Crystal	Space group	Case	Theory	Remark	Result
gaseous La(iPrCp)	-	name: (isopropylcyclopentadienyl)lanthanum	binary-encounter-Bethe (BEB) theory on G0W0 levels//ωB97X-D3(BJ)	not checked against measurements; a ground state's spin is unsure; spin-contaminated	total electron-impact ionization cross section at 50 eV 29.5 Å²; total electron-impact ionization cross section at 70 eV 29.7 Å²; total electron-impact ionization cross section at 100 eV 27.9 Å²; total electron-impact ionization cross section at 200 eV 21.2 Å²; total electron-impact ionization cross section at 500 eV 12.0 Å²; total electron-impact ionization cross section at 1000 eV 7.21 Å²
ordered Ga₀.₂₅Al₀.₇₅P	P-43m	Re replacing Al, ordered phase of the alloy	DD-RSH-CAM	-	highest stable charge 2 e; lowest stable charge -1 e
F-modified m-ZrO₂(001) with 7.5 nm⁻² bridge-bonded F, after 2:1 F-for-O substitution of 5.6 O nm⁻²	-	periodic surface cell, 1.07 nm² in area	HSE06//r2SCAN+rVV10	-	shift of the vacuum level from the unmodified surface (against the potential deep in the slab) 1.29 eV
quartz (SiO₂)	P3₂21	Ga–Mg defect pair (Ga_Si–Mg_Si), lowest-energy configuration for each charge state	DD-r2SCAN	the supercell may bias an open shell's anisotropy; not checked against measurements	slope of the formation energy with tensile biaxial strain in the (001) plane (charge 0) -53 meV/%; slope of the formation energy with tensile strain under uniaxial stress along [100] (charge 0, minimum over orientations) -45 meV/%; slope of the formation energy with tensile strain under uniaxial stress along [100] (charge 0, maximum over orientations) 8 meV/%
initially bare Si-Co-Si-trilayer-terminated CoSi₂(111) after adsorption of 16.4 S per nm²	-	removal of one surface atom as Co(g), periodic surface cell, 1.10 nm² in area	r2SCAN+rVV10	not checked against measurements; a rebuilt layer, which a real surface needn't reach; an upper bound	removal energy (at the easiest site found, with any ligands taken from the surface) 5.41 eV
ordered Hf₀.₅Zr₀.₅O₂	Pc	Sb replacing Hf, total magnetic moment 0 μB for q = -3 and 1 μB for q = -4, metastable configuration at q = -4	HSE06 hybrid DFT	one charge is never the lowest (negative U); the same atoms are lower as another defect; the host itself traps this carrier about as well	transition level above valence band (-3/-4) 5.54 eV; transition level below conduction band (-3/-4) 0.08 eV
amorphous HfO2 with 6.7 F per nm²	-	ligand transfer F* + Sn(acac)2 → acac* + SnF(acac), which hands acac to a top Hf atom (originally bonded to 5 F and 1 O), 1.19 nm² cell	HSE06-D3(BJ)//r2SCAN+rVV10	not checked against measurements; one patch of a glass that a learned potential made; the surface is metastable, as it has a lower form	adsorption energy before reaction (negative if bound) -1.77 eV; reaction energy (from the separated reactants to the separated products) -0.71 eV; reaction energy (from the separated reactants to the adsorbed products, before desorption) -1.32 eV; desorption energy of the gaseous product 0.62 eV
bare Al(111)	-	ordered monolayer of the thiol C11H25NS (R-SH → RS* + ½ H2, R = 11-aminoundecyl), 4.84 molecules per nm², 1 per cell	rev-vdW-DF2	this kind of calculation missed its lab check; such tilts were far too large	tilt of the tails from the surface normal 35 degrees